Task: estimate the r2SCAN+rVV10 result for SnBiCsI6 (P312, trigonal).
Answer: electron mass (in the ab plane) 1.9 m_e and electron mass (along c) 0.94 m_e